First-principles data

Q: What does PBEsol give for Mn2CoNi [P4/mmm]?
A: The a is 2.853 Å, the lattice parameter c is 5.656 Å, the ρ is 8.204 g/cm3, the mean NN distance is 2.457 Å and the minimum interatomic distance is 2.450 Å.

Q: What does PBE+D3(BJ) give for a Sn-for-Bi substitution ($\mathrm{Sn_{Bi}}$) (site 6 of 6) in trigonal Bi$_2$TeSe [P3m1, No. 156] (5.56% Sn-doped)?
A: The a is 4.292 Å, the lattice parameter c is 23.48 Å, the average distance from the impurity site to the 6 nearest atoms is 3.152 Å and the relative change in volume per atom is -0.097 %.